Relaxed structures from a DFT study of these cases:
- an O vacancy with 2 N in place of 2 O beside it near the interface of amorphous SiO2 on amorphous InGaZnO4 (model 2)
- an O vacancy near the interface of amorphous SiO2 on amorphous InGaZnO4 (model 2)

They can include metastable forms and reference structures, such as a clean host or a free molecule. Learned potentials proposed many of the starting structures, and made any amorphous part.

A periodic cell (Ga20In20N2O147Si35Zn20, charge +6), relaxed in r2SCAN:
244
Lattice="11 0 0 0 11 0 0 0 26.7144" pbc="T T T"
Si 6.263 8.064 -0.001
In 10.906 9.095 0.175
O 7.073 6.679 0.428
Zn 9.563 1.125 0.602
N 7.799 4.093 0.672
O 9.294 10.347 0.837
Zn 10.905 3.601 0.947
Ga 2.391 10.601 1.02
Zn 2.603 7.588 1.182
O 9.708 7.801 1.5
O 6.059 8.743 1.48
O 4.023 6.337 1.609
O 4.069 0.276 1.718
Zn 4.845 2.052 1.721
O 1.238 0.867 1.879
O 1.407 9.212 1.851
O 9.502 2.529 1.978
O 1.165 4.201 2.289
In 8.103 9.383 2.279
Zn 2.044 2.403 2.48
In 5.846 6.781 2.548
O 3.724 3.24 2.809
Zn 10.717 6.915 2.835
Zn 10.58 0.937 3.009
O 1.602 6.928 3.034
O 6.402 2.01 3.137
In 2.982 5.301 3.083
In 8.012 3.494 3.169
Ga 4.694 10.359 3.24
O 6.539 4.916 3.408
O 9.461 5.12 3.502
O 7.625 7.732 3.507
Ga 1.819 8.703 3.692
O 3.697 8.895 3.727
O 6.501 10.29 3.718
O 9.039 10.897 3.675
In 0.111 3.995 4.118
O 0.672 2.059 4.189
Zn 4.786 2.42 4.317
O 4.515 6.333 4.35
Ga 7.434 0.848 4.383
O 4.014 0.615 4.569
Ga 8.643 6.482 4.602
O 0.998 10.121 4.645
O 10.235 7.45 4.705
O 8.681 2.344 4.813
Zn 2.035 0.847 4.853
O 1.643 4.902 5.248
Ga 5.793 5.127 5.166
Zn 7.019 8.783 5.203
Zn 10.006 10.314 5.293
Ga 3.914 7.753 5.469
O 4.516 3.784 5.607
O 7.03 6.571 5.612
O 2.029 7.95 5.62
O 5.267 8.987 6.074
O 6.578 0.948 6.158
Ga 2.788 3.829 6.311
In 0.419 6.58 6.259
O 8.495 9.6 6.3
O 2.435 2.001 6.428
O 7.032 4.173 6.391
O 9.432 5.451 6.417
Ga 1.267 9.587 6.547
In 4.647 10.994 6.531
In 9.095 3.29 6.628
O 0.056 0.122 6.818
O 4.237 6.677 7.032
Ga 7.688 5.804 7.249
O 2.843 10.139 7.253
Zn 6.313 2.638 7.36
O 0.006 8.488 7.43
Zn 7.952 0.184 7.547
Ga 0.916 1.566 7.492
O 10.976 3.168 7.508
Zn 5.648 7.858 7.746
Ga 9.07 8.561 7.914
O 7.54 7.517 7.955
O 8.193 2.103 8.141
O 2.831 4.25 8.101
O 1.135 6.126 8.216
Ga 3.097 6.253 8.429
O 4.715 0.65 8.54
Zn 3.491 2.49 8.859
Zn 0.83 4.315 8.866
O 5.482 3.122 8.977
O 7.396 5.123 8.988
O 8.387 9.947 9.002
O 1.788 1.427 9.102
O 9.826 7.183 9.163
Ga 0.612 7.807 9.235
In 3.564 9.841 9.225
O 2.498 7.929 9.296
O 5.323 8.747 9.359
O 4.382 5.963 9.796
Ga 8.725 2.585 9.913
Ga 5.766 4.692 9.883
Ga 8.771 5.912 9.984
O 10.114 1.397 10.086
Zn 9.743 10.528 10.325
O 9.523 4.245 10.36
In 5.399 1.36 10.498
O 0.219 9.222 10.479
Ga 0.82 1.881 10.594
In 6.993 8.881 10.567
O 3.82 2.66 10.824
O 1.169 3.744 10.78
O 7.421 2.045 11.113
O 3.461 10.706 11.081
O 8.096 7.055 11.243
Ga 4.09 7.022 11.323
O 6.056 10.633 11.446
Ga 2.857 3.876 11.697
O 6.112 4.78 11.672
O 8.635 9.718 11.771
In 1.637 10.021 11.814
Zn 10.664 4.577 12.005
O 0.068 6.45 12.037
O 5.598 7.875 12.086
O 0.951 1.016 12.17
O 2.948 8.244 12.152
O 3.203 5.627 12.257
In 9.772 8.046 12.377
Zn 7.027 3.359 12.628
In 7.524 0.314 12.754
In 4.473 9.716 12.826
In 6.92 6.322 12.915
Zn 1.627 7.006 13.037
O 2.625 3.376 13.431
O 0.511 8.889 13.416
O 8.228 4.643 13.49
O 6.208 1.941 13.579
O 10.521 3.509 13.652
O 2.577 10.393 13.83
O 9.134 0.764 13.854
O 8.466 7.391 13.936
In 1.043 2.036 13.974
O 5.788 10.56 14.207
In 3.54 4.99 14.339
O 5.399 6.074 14.436
Si 9.292 4.071 14.605
Si 1.288 9.78 14.582
Si 5.694 1.063 14.866
O 2.2 6.493 14.935
O 0.29 0.009 14.984
Si 9.641 10.971 15.144
O 9.033 9.49 15.225
O 4.217 1.5 15.336
Si 8.304 8.072 15.409
O 8.492 2.984 15.471
O 4.12 8.118 15.565
O 9.894 5.123 15.683
Si 5.411 7.143 15.703
O 6.704 8.078 15.682
O 1.722 2.447 15.803
O 1.584 8.892 15.875
Si 2.612 7.66 16.021
O 6.725 1.18 16.107
O 3.921 3.969 16.222
Si 3.233 2.386 16.257
O 9.315 0.72 16.524
Si 8.144 1.828 16.547
O 8.963 7.311 16.646
O 5.217 6.184 16.992
Si 9.491 5.851 17.083
Si 4.782 4.701 17.462
O 2.646 7.239 17.562
O 6.069 3.809 17.734
O 3.272 1.945 17.79
O 8.345 5.062 17.908
O 8.163 2.406 18.044
O 10.723 6.078 18.088
O 0.848 0.751 18.291
Si 7.512 3.807 18.468
O 3.859 4.715 18.76
Si 2.081 1.698 18.852
O 9.818 9.731 18.98
Si 2.65 7.796 19.089
O 3.019 9.36 19.216
Si 10.864 10.961 19.326
O 1.457 3.096 19.369
Si 10.929 6.506 19.639
O 1.212 7.465 19.723
O 3.727 7.006 19.985
O 2.864 0.914 20.052
O 9.97 1.08 20.121
O 7.353 3.842 20.076
Si 3.864 5.431 20.215
O 9.706 7.379 20.268
Si 9.254 8.928 20.317
O 0.9 10.287 20.389
Si 2.495 10.372 20.377
O 0.138 5.141 20.497
Si 1.276 4.006 20.685
O 7.651 8.931 20.696
O 5.279 5.278 20.958
O 2.682 4.736 21.068
Si 6.437 4.248 21.312
O 7.699 0.47 21.54
Si 9.329 0.501 21.487
O 9.746 9.907 21.564
O 3.032 9.965 21.844
O 0.898 3.026 21.918
Si 7.214 9.948 21.9
O 5.671 2.951 21.966
O 5.627 9.872 22.084
O 7.382 4.967 22.424
O 9.881 1.362 22.722
Si 4.262 10.297 22.793
O 4.29 0.913 23.104
Si 0.083 2.342 23.093
Si 5.085 2.248 23.247
O 7.898 9.717 23.393
Si 7.389 5.726 23.814
O 7.284 7.312 23.901
O 10.4 3.493 24.011
O 1.103 1.508 24.051
O 4.114 3.421 24.206
O 4.095 9.607 24.234
O 0.477 5.906 24.312
O 6.214 2.312 24.468
Si 8.032 8.636 24.541
O 8.803 5.465 24.575
Si 10.312 4.872 24.746
O 2.734 7.373 24.653
O 6.231 5.051 24.778
Si 5.655 3.639 25.197
Si 1.665 6.374 25.316
O 9.478 8.237 25.259
Si 3.725 8.495 25.316
Si 1.083 1.344 25.647
Si 3.208 3.544 25.653
O 2.405 4.914 25.741
O 5.006 7.636 25.82
O 7.157 9.09 25.846
O 2.434 2.223 26.129
O 1.187 10.8 26.152
O 10.829 2.111 26.327
O 10.259 4.901 26.404
O 4.667 3.504 26.526
N 7.221 3.572 26.619
In 9.074 6.633 26.633
O 1.05 7.152 26.613
O 3.179 9.146 26.697

A periodic cell (Ga20In20N2O147Si35Zn20, charge +4), relaxed in r2SCAN:
244
Lattice="11 0 0 0 11 0 0 0 26.7144" pbc="T T T"
O 3.117 9.191 0.045
Si 6.081 8.221 0.075
In 8.727 6.266 0.162
N 6.733 3.39 0.396
In 10.749 8.842 0.35
Zn 9.609 1.033 0.647
O 6.79 6.817 0.587
Zn 10.841 3.591 0.886
N 7.624 4.076 0.903
O 9.301 10.267 0.971
Ga 2.369 10.625 1.095
Zn 2.553 7.591 1.195
Zn 5.244 2.109 1.514
O 5.821 8.914 1.545
O 4.125 0.374 1.607
O 3.93 6.338 1.639
O 9.547 7.57 1.613
Zn 2.357 2.483 1.828
O 1.317 9.229 1.881
O 9.708 2.404 2.066
O 1.214 4.067 2.205
O 1.481 0.881 2.324
In 8.054 9.393 2.394
O 3.91 3.296 2.572
In 5.713 6.824 2.568
Zn 10.645 6.745 2.949
In 8.024 3.462 3.004
O 1.53 6.9 3.033
Ga 4.729 10.287 3.036
Zn 10.584 0.881 3.142
O 6.448 1.991 3.133
In 2.918 5.245 3.101
O 9.536 5.002 3.474
O 7.441 7.766 3.525
O 6.811 5.136 3.572
Ga 1.774 8.666 3.696
O 3.666 8.875 3.697
O 6.481 10.287 3.731
O 9.018 10.847 3.806
In 0.133 3.734 3.982
Zn 4.713 2.351 4.12
O 3.988 0.546 4.398
Zn 2.015 0.823 4.438
Ga 7.393 0.867 4.387
O 4.489 6.3 4.363
Ga 8.365 6.332 4.394
O 0.351 1.863 4.667
O 0.954 10.053 4.672
O 8.563 2.372 4.774
O 9.986 7.249 4.768
O 1.646 4.776 5.09
Ga 5.776 5.125 5.204
Zn 6.97 8.757 5.269
O 4.512 3.73 5.433
Ga 3.869 7.712 5.481
Zn 9.885 10.476 5.522
O 1.976 7.861 5.636
O 7.021 6.596 5.737
O 6.452 0.951 6.066
O 5.208 8.923 6.143
Ga 2.8 3.728 6.165
In 0.263 6.477 6.249
O 2.559 1.881 6.31
O 6.973 4.168 6.386
O 8.354 9.588 6.431
In 4.538 10.983 6.375
Ga 1.236 9.53 6.519
In 9.106 3.157 6.592
O 9.44 5.27 6.78
O 0.068 0.02 6.97
O 4.206 6.637 7.044
Zn 6.271 2.59 7.189
O 2.821 10.122 7.247
Ga 1.012 1.531 7.328
Ga 7.667 5.698 7.304
O 10.937 8.418 7.4
O 10.972 3.05 7.496
Zn 7.391 0.036 7.749
Zn 5.638 7.728 7.793
O 2.811 4.262 7.902
Ga 8.995 8.528 7.941
O 8.115 2.022 8.106
O 7.504 7.396 8.15
O 1.036 6.055 8.21
Ga 3.013 6.116 8.369
O 5.364 10.992 8.415
O 5.35 2.839 8.803
Zn 3.335 2.744 8.941
Zn 0.365 4.364 8.868
O 1.813 1.549 9.024
O 7.245 4.958 9.051
In 3.676 9.617 9.085
O 8.284 9.862 9.104
O 9.787 7.205 9.248
Ga 0.581 7.779 9.181
O 2.472 7.83 9.228
O 5.197 8.255 9.651
Ga 8.645 2.551 9.829
O 4.225 5.704 9.792
Ga 5.579 4.384 9.946
Ga 8.634 5.891 9.909
O 10.061 1.406 10.157
O 9.573 4.244 10.199
In 5.259 1.155 10.32
Zn 9.749 10.505 10.272
O 0.278 9.257 10.421
Ga 0.789 1.925 10.495
In 7.012 8.814 10.625
O 3.46 10.917 10.648
O 1.182 3.784 10.74
O 4.08 3.001 10.806
O 7.327 1.996 11.037
Ga 4.253 7.111 11.094
O 8.13 7.004 11.271
O 5.978 10.537 11.512
Ga 2.862 4.065 11.617
In 1.796 10.115 11.639
O 6.139 4.763 11.67
O 8.664 9.705 11.788
Zn 10.675 4.608 11.947
O 0.149 6.459 11.997
O 3.109 8.393 11.963
O 1.072 1.071 12.072
O 3.26 5.792 12.235
O 5.679 7.808 12.224
In 9.85 8.043 12.306
Zn 6.984 3.319 12.584
In 7.532 0.333 12.673
In 7 6.262 12.928
Zn 1.764 7.088 12.873
In 4.602 9.553 13.023
O 2.665 3.47 13.337
O 0.642 8.915 13.289
O 8.258 4.585 13.474
O 6.29 1.913 13.621
O 10.567 3.537 13.619
O 2.682 10.448 13.703
O 9.128 0.755 13.824
In 1.121 2.095 13.868
O 8.597 7.349 13.922
In 3.602 5.044 14.275
O 5.884 10.537 14.298
Si 1.374 9.834 14.443
O 5.501 6.008 14.467
Si 9.335 4.055 14.594
O 0.351 0.042 14.856
Si 5.777 1.051 14.907
O 2.273 6.562 14.863
Si 9.701 10.975 15.087
O 9.161 9.466 15.21
O 4.287 1.495 15.342
Si 8.415 8.052 15.375
O 8.556 2.962 15.471
O 4.235 8.13 15.461
O 6.803 8.06 15.629
O 1.792 2.469 15.709
O 9.909 5.098 15.705
Si 5.511 7.125 15.679
O 1.719 8.99 15.758
Si 2.699 7.725 15.93
O 6.779 1.191 16.169
Si 3.287 2.412 16.212
O 3.994 3.988 16.171
O 9.389 0.709 16.486
Si 8.218 1.821 16.56
O 9.014 7.297 16.65
O 5.283 6.21 16.992
Si 9.505 5.83 17.107
Si 4.822 4.72 17.436
O 2.718 7.34 17.478
O 3.275 1.985 17.748
O 6.082 3.814 17.792
O 8.349 5.057 17.937
O 8.221 2.414 18.054
O 10.721 6.061 18.131
O 0.863 0.794 18.346
Si 7.534 3.792 18.522
O 3.823 4.779 18.675
Si 2.12 1.744 18.848
Si 2.695 7.865 19.018
O 9.881 9.767 19.107
O 3.057 9.43 19.155
Si 10.927 0.003 19.429
O 1.513 3.152 19.355
O 1.254 7.519 19.632
Si 10.985 6.538 19.661
O 3.761 7.065 19.912
O 2.949 0.971 20.02
O 7.38 3.789 20.133
Si 3.912 5.487 20.136
O 10.028 1.116 20.226
O 9.805 7.418 20.356
Si 2.61 10.425 20.367
O 0.235 5.19 20.532
Si 9.355 8.969 20.465
O 1.012 10.346 20.453
Si 1.366 4.042 20.693
O 5.37 5.342 20.769
O 7.771 8.947 20.897
O 2.773 4.786 21.036
Si 6.444 4.309 21.338
Si 9.418 0.552 21.619
O 7.796 0.467 21.728
O 9.885 9.966 21.683
O 3.243 9.983 21.773
O 1.012 3.021 21.892
O 5.62 3.151 22.113
Si 7.344 9.944 22.13
O 7.366 5.124 22.396
O 5.769 9.816 22.366
O 9.959 1.491 22.801
Si 4.355 10.398 22.845
O 4.411 1.001 22.978
Si 0.209 2.436 23.134
Si 4.872 2.463 23.35
O 8.1 9.691 23.58
O 3.581 3.313 23.949
Si 7.37 5.757 23.851
O 10.659 3.672 24.01
O 7.26 7.341 23.999
O 1.182 1.552 24.097
O 0.314 6.209 24.26
O 3.975 9.839 24.309
O 5.925 2.464 24.634
O 8.76 5.382 24.596
O 2.618 7.602 24.581
Si 8.022 8.594 24.735
Si 10.332 5.021 24.751
O 6.247 5.095 24.825
Si 1.575 6.557 25.221
Si 3.624 8.655 25.321
Si 3.08 3.722 25.437
O 2.254 5.086 25.508
O 9.341 8.04 25.537
Si 5.873 3.754 25.595
Si 1.067 1.458 25.696
O 4.914 7.783 25.778
O 7.082 9.169 25.948
O 10.688 2.102 26.264
O 2.26 2.518 26.257
O 4.433 3.853 26.334
O 1.23 10.995 26.337
O 10.343 4.978 26.4
O 1.064 7.217 26.618

A periodic cell (Ga20In20N2O147Si35Zn20, charge +3, net moment 1 μB), relaxed in r2SCAN:
244
Lattice="11 0 0 0 11 0 0 0 26.7144" pbc="T T T"
Si 6.393 8.169 0.018
N 7.478 2.861 0.087
O 3.335 8.813 0.069
In 10.769 8.925 0.261
Zn 9.025 1.624 0.376
O 6.772 6.728 0.696
Zn 10.988 3.66 0.795
In 8.627 5.832 0.805
N 7.285 3.907 0.947
Ga 2.534 10.212 0.931
Zn 2.692 7.207 1.129
O 9.405 10.73 1.056
Zn 5.311 4.479 1.448
O 9.779 7.484 1.387
O 5.965 9.028 1.357
O 3.753 0.301 1.712
Zn 2.792 2.033 1.708
O 4.163 6.123 1.679
O 1.144 9.477 1.921
O 9.718 2.65 2.158
O 0.9 4.606 2.23
In 7.88 9.866 2.233
O 3.771 3.499 2.358
Zn 10.471 0.692 2.467
Zn 10.979 6.462 2.583
In 5.739 7.173 2.654
O 1.247 1.559 2.84
O 9.09 5.38 2.947
O 1.823 7.056 2.914
In 7.889 3.603 3.055
O 6.418 2.078 3.178
Ga 4.576 10.608 3.241
O 6.285 5.088 3.308
In 2.933 5.253 3.334
O 7.603 8.104 3.352
O 8.912 0.186 3.726
In 0.192 3.29 3.679
Ga 1.7 8.777 3.675
O 6.372 10.479 3.702
O 3.578 9.142 3.768
Zn 4.739 2.627 3.853
Ga 8.645 6.747 4.152
O 4.527 6.715 4.365
O 3.961 0.867 4.497
Ga 7.331 1.104 4.466
O 10.38 7.235 4.476
Zn 1.915 0.939 4.619
O 0.921 10.192 4.714
O 8.255 2.742 4.968
O 4.123 4.104 4.987
O 1.452 4.659 5.06
Ga 5.662 5.367 5.096
Zn 7.034 9.034 5.104
Zn 10.088 0.044 5.303
O 10.897 1.999 5.266
O 7.282 6.71 5.422
Ga 3.855 8.045 5.528
O 1.932 7.947 5.553
In 0.395 6.378 6.081
O 5.32 9.193 6.057
O 6.474 1.056 6.237
Ga 2.709 3.747 6.161
O 8.52 9.894 6.156
O 2.458 1.893 6.353
In 4.493 0.195 6.467
In 9.555 3.15 6.529
O 6.493 4.561 6.512
Ga 1.164 9.516 6.536
O 9.547 5.257 6.568
O 4.353 6.87 6.972
Ga 7.817 5.802 7.075
O 0.063 10.987 7.098
O 2.859 9.925 7.172
Zn 6.499 2.822 7.276
Zn 7.828 0.303 7.537
Ga 0.995 1.514 7.518
O 10.901 8.322 7.498
Zn 5.9 7.933 7.58
Ga 9.082 8.841 7.591
O 0.141 3.127 7.877
O 3.165 4.183 7.863
O 1.437 6.134 7.914
O 7.84 7.524 7.876
O 8.303 2.187 8.056
Ga 3.304 6.093 8.257
O 4.628 0.629 8.531
Zn 3.533 2.504 8.81
O 7.472 5.17 8.902
O 8.367 9.99 8.91
O 5.669 3.02 9.01
Zn 0.536 4.639 8.985
O 1.901 1.31 9.115
In 3.617 9.771 9.139
Ga 0.72 7.612 9.189
O 5.425 8.752 9.198
O 10.492 6.245 9.522
O 2.631 7.748 9.518
O 4.457 5.861 9.725
Ga 5.88 4.662 9.808
Ga 8.736 2.457 9.887
O 10.138 1.285 10.044
Ga 8.811 5.736 10.015
Zn 9.77 10.423 10.233
In 5.418 1.343 10.437
O 0.16 9.005 10.433
Ga 0.833 1.87 10.492
In 6.987 8.847 10.507
O 9.299 4.048 10.652
O 3.83 2.651 10.773
O 1.123 3.73 10.78
O 3.414 10.551 11.03
O 7.447 1.892 11.118
O 8.153 7.041 11.137
Ga 3.897 7.052 11.122
O 6 10.582 11.409
Ga 2.831 3.853 11.628
O 6.213 4.707 11.615
O 8.622 9.68 11.704
In 1.576 9.951 11.747
O 5.512 7.816 11.92
O 0.943 0.984 12.085
Zn 10.611 4.487 12.076
O 3.175 5.606 12.169
In 9.755 7.988 12.346
O 2.882 8.2 12.272
O 10.967 6.32 12.432
Zn 7.127 3.299 12.585
In 7.497 0.258 12.695
In 6.866 6.305 12.808
In 4.428 9.665 12.775
Zn 1.612 6.939 13.093
O 2.63 3.343 13.376
O 0.413 8.963 13.358
O 6.198 1.925 13.573
O 8.197 4.631 13.565
O 10.463 3.394 13.725
O 2.5 10.441 13.807
O 9.036 0.693 13.899
In 1.05 1.966 13.899
O 8.328 7.444 13.879
O 5.739 10.522 14.167
In 3.559 4.95 14.261
O 5.372 6.086 14.386
Si 1.218 9.793 14.536
Si 9.252 4.008 14.659
Si 5.659 1.026 14.829
O 2.218 6.408 14.968
O 0.222 10.995 15.029
Si 9.573 10.938 15.194
O 4.172 1.432 15.318
O 9.007 9.441 15.309
Si 8.24 8.036 15.395
O 8.397 2.954 15.525
O 4.083 8.098 15.586
O 1.685 2.411 15.737
Si 5.367 7.11 15.687
O 6.652 8.054 15.733
O 9.883 5.011 15.777
O 1.527 8.835 15.779
Si 2.57 7.631 16.002
O 6.641 1.138 16.118
Si 3.184 2.335 16.217
O 3.924 3.892 16.175
O 9.223 0.696 16.571
Si 8.044 1.8 16.592
O 8.912 7.218 16.592
O 5.17 6.109 16.945
Si 9.387 5.775 17.123
Si 4.667 4.664 17.463
O 2.538 7.273 17.557
O 3.148 1.904 17.759
O 8.177 5.018 17.883
O 5.892 3.788 17.976
O 8.012 2.379 18.097
O 10.538 6.012 18.22
O 0.701 0.752 18.416
Si 7.399 3.789 18.58
O 3.579 4.784 18.625
Si 1.993 1.683 18.867
Si 2.519 7.802 19.088
O 2.871 9.368 19.214
O 9.777 9.716 19.181
O 1.385 3.086 19.383
Si 10.777 10.98 19.519
O 1.089 7.448 19.725
Si 10.827 6.456 19.751
O 2.828 0.909 20.036
O 3.594 7.007 19.979
Si 3.739 5.418 20.116
O 7.399 3.897 20.2
O 9.866 1.044 20.367
O 9.658 7.35 20.449
Si 2.457 10.381 20.42
Si 9.239 8.914 20.525
O 0.864 10.342 20.55
O 0.102 5.093 20.602
O 5.223 5.223 20.637
Si 1.241 3.943 20.743
O 7.636 8.952 20.844
O 2.648 4.697 21.059
Si 6.375 4.398 21.353
Si 9.338 0.464 21.796
O 3.065 9.934 21.833
O 9.758 9.86 21.792
O 0.946 2.881 21.929
O 7.718 0.385 21.966
O 5.691 3.146 22.122
Si 7.189 9.836 22.148
O 5.6 9.745 22.275
O 7.05 5.438 22.4
Si 4.232 10.354 22.837
O 4.348 0.96 22.885
O 9.975 1.393 22.96
Si 0.322 2.243 23.253
Si 4.955 2.362 23.305
O 7.794 9.327 23.56
O 9.194 4.871 23.673
Si 7.739 5.532 23.84
O 3.728 3.241 23.982
O 1.277 1.265 24.149
O 0.146 3.431 24.331
O 0.551 5.99 24.323
O 3.891 9.79 24.324
O 6.055 2.154 24.508
O 8.027 6.958 24.538
O 2.919 7.316 24.62
Si 10.457 4.838 24.65
Si 8.475 8.529 24.759
O 6.838 4.689 24.904
O 10.017 8.773 25.082
Si 1.787 6.363 25.29
Si 3.845 8.488 25.26
Si 3.363 3.575 25.514
O 5.34 7.93 25.535
Si 6.333 3.319 25.581
O 2.53 4.934 25.722
Si 1.226 1.333 25.765
O 10.026 4.848 26.242
O 7.687 8.94 26.156
O 2.515 2.338 26.273
O 4.837 3.646 26.279
O 1.436 10.845 26.338
O 10.935 1.962 26.525
O 1.215 7.086 26.619

A periodic cell (Ga20In20N2O147Si35Zn20, charge +5, net moment 1 μB), relaxed in r2SCAN:
244
Lattice="11 0 0 0 11 0 0 0 26.7144" pbc="T T T"
Si 6.204 8.127 0.043
O 3.151 9.17 0.014
In 10.891 9.052 0.244
N 6.927 3.357 0.277
O 6.983 6.726 0.484
Zn 9.524 1.113 0.65
N 7.707 4.049 0.801
Zn 10.819 3.66 0.93
O 9.302 10.331 0.875
Ga 2.43 10.6 1.119
Zn 2.608 7.575 1.184
O 9.685 7.75 1.53
O 6.009 8.796 1.53
O 4.033 6.348 1.626
O 4.168 0.261 1.659
Zn 5.079 1.987 1.684
Zn 2.268 2.536 1.869
O 1.382 9.232 1.89
O 9.606 2.496 2.045
O 1.21 4.148 2.219
O 1.5 0.884 2.308
In 8.122 9.374 2.331
O 3.864 3.263 2.638
In 5.861 6.77 2.555
Zn 10.72 6.847 2.843
O 1.611 6.903 3.001
Zn 10.586 0.997 3.094
O 6.455 1.983 3.136
In 8.034 3.497 3.119
In 3.023 5.288 3.106
Ga 4.746 10.305 3.183
O 6.614 4.952 3.456
O 9.535 5.088 3.494
O 7.63 7.711 3.514
Ga 1.811 8.671 3.707
O 3.696 8.885 3.711
O 6.528 10.268 3.742
O 9.044 10.896 3.7
In 0.189 3.886 4.042
Zn 4.762 2.407 4.218
Ga 7.424 0.846 4.408
O 4.551 6.335 4.356
O 4.032 0.594 4.47
Zn 2.027 0.885 4.464
O 0.377 1.968 4.583
Ga 8.65 6.44 4.594
O 10.243 7.412 4.705
O 1 10.09 4.663
O 8.567 2.359 4.821
O 1.718 4.849 5.157
Ga 5.825 5.126 5.185
Zn 7.026 8.768 5.222
Zn 10.016 10.371 5.322
O 4.537 3.764 5.516
Ga 3.934 7.754 5.464
O 7.063 6.587 5.644
O 2.045 7.907 5.602
O 5.262 9.003 6.081
O 6.549 0.914 6.179
Ga 2.828 3.759 6.245
In 0.436 6.534 6.226
O 2.521 1.918 6.312
O 8.508 9.579 6.311
O 7.023 4.186 6.424
O 9.443 5.423 6.427
In 4.556 0.037 6.473
Ga 1.261 9.575 6.53
In 9.146 3.264 6.588
O 0.035 0.055 6.897
O 4.279 6.665 7.018
Ga 0.972 1.541 7.342
Zn 6.354 2.607 7.336
Ga 7.712 5.788 7.269
O 2.845 10.068 7.256
O 0.026 8.434 7.42
Zn 7.941 0.153 7.543
O 0.031 3.147 7.456
Zn 5.678 7.868 7.727
Ga 9.1 8.538 7.906
O 2.88 4.205 8.031
O 7.562 7.499 8.004
O 8.234 2.083 8.117
O 1.178 6.084 8.17
Ga 3.135 6.201 8.39
O 4.716 0.597 8.525
Zn 3.52 2.458 8.829
Zn 0.899 4.26 8.807
O 1.794 1.455 9.011
O 5.52 3.066 8.967
O 7.423 5.093 9.005
O 8.395 9.916 9.003
O 9.863 7.143 9.177
Ga 0.648 7.765 9.209
In 3.59 9.791 9.202
O 2.537 7.852 9.323
O 5.307 8.637 9.403
O 4.392 5.882 9.777
Ga 8.736 2.55 9.898
Ga 5.794 4.639 9.879
Ga 8.803 5.874 9.993
O 10.122 1.367 10.1
Zn 9.775 10.491 10.297
O 9.515 4.202 10.4
O 0.266 9.207 10.434
In 5.398 1.316 10.476
Ga 0.843 1.863 10.524
In 7.024 8.834 10.546
O 1.187 3.733 10.742
O 3.834 2.643 10.799
O 3.489 10.687 11.05
O 7.431 2.002 11.102
Ga 4.102 7.027 11.247
O 8.124 7.019 11.252
O 6.079 10.59 11.421
Ga 2.874 3.875 11.656
O 6.134 4.737 11.672
O 8.665 9.682 11.758
In 1.658 10.014 11.783
Zn 10.684 4.535 12.004
O 0.993 1.018 12.12
O 0.081 6.413 12.059
O 5.615 7.836 12.071
O 2.972 8.237 12.132
O 3.222 5.627 12.223
In 9.788 8.011 12.385
Zn 7.058 3.323 12.618
In 7.545 0.285 12.718
In 4.496 9.684 12.798
In 6.933 6.29 12.905
Zn 1.662 6.985 13.002
O 2.639 3.374 13.394
O 0.527 8.884 13.385
O 8.23 4.611 13.521
O 6.234 1.907 13.571
O 10.53 3.484 13.668
O 2.588 10.391 13.804
O 9.125 0.707 13.869
In 1.071 2.017 13.937
O 8.482 7.357 13.946
O 5.798 10.526 14.188
In 3.565 4.978 14.303
O 5.417 6.059 14.425
Si 9.3 4.036 14.629
Si 1.301 9.771 14.553
Si 5.712 1.026 14.849
O 2.222 6.475 14.914
O 0.303 10.996 14.97
Si 9.655 10.929 15.156
O 4.234 1.469 15.319
O 9.095 9.429 15.265
Si 8.319 8.031 15.421
O 8.501 2.94 15.489
O 4.137 8.101 15.555
O 9.891 5.071 15.733
Si 5.429 7.128 15.691
O 6.713 8.076 15.667
O 1.748 2.433 15.767
O 1.599 8.877 15.841
Si 2.625 7.646 15.998
O 6.73 1.136 16.103
Si 3.256 2.371 16.231
O 3.965 3.945 16.187
O 9.32 0.678 16.534
Si 8.144 1.784 16.559
O 8.915 7.24 16.673
O 5.254 6.159 16.975
Si 9.469 5.796 17.132
Si 4.789 4.686 17.45
O 2.647 7.241 17.541
O 3.282 1.947 17.769
O 6.05 3.787 17.806
O 8.348 4.989 17.975
O 8.134 2.345 18.063
O 10.695 6.063 18.136
O 0.87 0.75 18.32
Si 7.498 3.741 18.535
O 3.801 4.744 18.698
Si 2.114 1.699 18.856
Si 2.657 7.805 19.066
O 9.861 9.737 19.056
O 3.03 9.369 19.187
O 1.491 3.093 19.383
Si 10.91 10.969 19.384
Si 10.947 6.502 19.677
O 1.225 7.471 19.708
O 2.924 0.915 20.035
O 3.739 7.021 19.956
O 7.352 3.733 20.146
O 10.03 1.093 20.187
Si 3.885 5.442 20.162
O 9.752 7.386 20.344
Si 9.313 8.942 20.405
O 0.964 10.302 20.432
Si 2.561 10.375 20.379
O 0.188 5.138 20.533
Si 1.332 4.001 20.705
O 5.338 5.292 20.809
O 7.716 8.955 20.792
O 2.737 4.744 21.056
Si 6.42 4.255 21.344
O 7.776 0.492 21.622
Si 9.403 0.522 21.565
O 9.827 9.927 21.638
O 3.133 9.953 21.822
O 0.988 3.005 21.935
Si 7.277 9.978 21.993
O 5.596 3.085 22.11
O 5.698 9.876 22.185
O 7.36 5.063 22.4
O 9.966 1.398 22.789
Si 4.312 10.362 22.817
O 4.32 0.963 23.043
Si 0.18 2.375 23.145
Si 4.858 2.41 23.35
O 7.978 9.74 23.476
Si 7.388 5.754 23.823
O 3.628 3.314 24.016
O 10.552 3.575 24.034
O 7.278 7.34 23.956
O 1.164 1.536 24.147
O 0.412 6.084 24.265
O 4.083 9.721 24.28
O 5.962 2.4 24.603
O 8.808 5.458 24.554
O 2.7 7.499 24.613
Si 8.031 8.645 24.619
Si 10.342 4.966 24.727
O 6.282 5.058 24.814
Si 1.629 6.493 25.262
Si 3.702 8.579 25.323
O 9.446 8.205 25.356
Si 3.135 3.67 25.517
Si 5.9 3.699 25.53
Si 1.082 1.435 25.742
O 2.309 5.032 25.656
O 4.974 7.703 25.824
O 7.136 9.129 25.899
O 2.33 2.435 26.304
O 10.755 2.125 26.361
O 4.53 3.747 26.397
O 10.306 4.981 26.386
O 1.217 10.941 26.358
O 1.06 7.234 26.602
In 8.967 6.567 26.696
